Calculated properties

r2SCAN+rVV10 run on a-HfO₂ functionalized with OH at 6.7 groups/nm², surface O atom (bonded to 3 Hf, and to Zr of the adsorbate; 2.6 Å below the adsorbate-free surface's top heavy atom) beside the adsorbed product of the step O-H* + Zr(NMe2)4 → O-Zr(NMe2)3* + HNMe2, surface concentration Γ = 0.84 nm⁻² (remark: one small patch, and a learned potential made the glass; the product may have lower forms) finished: shortest bond length O-Hf = 2.03 Å, longest bond length O-Hf = 2.23 Å, bond length O-Zr (to the adsorbate) = 2.29 Å